{"formula": "Sb4 Te3", "sg": "R-3m, rhombohedral", "case": "under 1.5 GPa", "xc": "HSE06+D3(BJ)", "density of states within about 0.2 eV of the Fermi level [states/eV per atom]": 0.065}
{"formula": "Al2 Gd1 Pt5", "sg": "I4/mmm, tetragonal", "xc": "PET-OMat-S (machine-learned potential)", "bulk modulus [GPa]": 167}
{"formula": "CoCuAl", "sg": "I4mm", "case": "-3.6% uniaxial strain along [110]", "xc": "r²SCAN", "lattice constant a [Å]": 2.776, "lattice constant c [Å]": 8.906, "density [g/cm³]": 7.235, "mean distance to the nearest neighbour [Å]": 2.397, "shortest distance from Cu to its first shell of neighbours [Å]": 2.454, "longest distance from Cu to its first shell of neighbours [Å]": 2.944}
{"formula": "Al1 Ca2 Ga1 O5", "sg": "Cm, monoclinic", "xc": "HSE", "mean distance from Al to its 4 nearest neighbours [Å]": 1.836, "mean distance from Ga to its 4 nearest neighbours [Å]": 1.908}
{"formula": "Co1 Mo3", "sg": "Pm-3n, cubic", "xc": "HSE", "remark": "doubtful", "volume [Å³/atom]": 14.5}
{"formula": "S2 Te5 Zn7", "sg": "R3m, rhombohedral", "xc": "GGA-PBEsol", "lowest optical phonon at the zone centre (negative if imaginary) [cm⁻¹]": 25.14, "mean lattice thermal conductivity at 300 K [W/(m K)]": 6.503, "lattice thermal conductivity across the c axis at 300 K [W/(m K)]": 6.730, "lattice thermal conductivity along the c axis at 300 K [W/(m K)]": 6.050, "mean lattice thermal conductivity at 300 K with a single isotope of each element [W/(m K)]": 6.681}
{"formula": "Au1 Cu1 Y1", "sg": "I4mm, tetragonal", "xc": "r2SCAN-L", "volume [Å³/atom]": 19.6}
{"formula": "Ge2 Ta1 Ti2 V1", "sg": "P-4m2, tetragonal", "case": "lattice fixed to that of Ti2ZrVGe2", "xc": "DFT-LDA", "density of states within about 0.2 eV of the Fermi level [states/eV per atom]": 0.555}